According to PBEsol on HSE06 geometries, Be(C) in cubic diamond (carbon) (charge 0, spin 1, about Cs symmetry, nucleus: C with 4 C at 1.54 Å, 4.45 Å from the atom with the most spin, mean of 2 alike) has a ¹³C isotropic hyperfine parameter a_iso of 3.35 MHz, a ¹³C anisotropic hyperfine parameter b (A∥ = a + 2b) of 1.31 MHz and a local spin population from Voronoi analysis of 0.019 electrons. At the DD-PBE0 on HSE06 geometries level, a nearest-neighbor Ti(Si)–Be(Si) pair in 4H-carborundum (4H polytype, charge -1, spin 1/2, on the hexagonal site of Si and the quasi-cubic site of Si, about C1 symmetry, nucleus: C with 3 Si at 1.86 Å, with the most spin) shows a ¹³C isotropic hyperfine parameter a_iso of 62.9 MHz, a ¹³C anisotropic hyperfine parameter b (A∥ = a + 2b) of 48.5 MHz and a local spin population from Voronoi analysis of 0.522 electrons.